Simulation summary

formula & system & method & remark & nuclear quadrupole coupling constant C_Q of ¹⁷O [MHz] \\
\hline
a-InGaZnO$_{4}$ (low density, 5.53 g/cc) & O atom (bonded to 2 Ga; to 1 In and 3 Ga without the defect; 2.39 Å from the defect) at an O vacancy (charge 0; the missing O was bonded to 2 In and 2 Ga; nearest metals Ga at 1.7 Å, In at 1.8 Å, In at 2.4 Å, Ga at 2.5 Å and In at 3.3 Å) & LAK on r2SCAN geometries & such values missed their lab check; a learned potential made the glass & 3.73 \\